Simulation summary

When aqueous [Fe(C3H6NO3)(H2O)4]²⁺ (octahedral, sextet, ligand bound by 1 alcohol O and 1 carboxyl O, protonated at amine N; ligand, in any protonation state: L-serinate) is calculated with ωB97M-V/SMD//B3LYP-D4 with no outer waters, the Wiberg bond order from Fe to the ligand's alcohol O is 0.68, the Wiberg bond order of the Fe–O(carboxyl) bond is 0.33, the lowest Fe–O(H2O) WBI is 0.16 and the largest Wiberg index between iron and any aqua ligand is 0.21.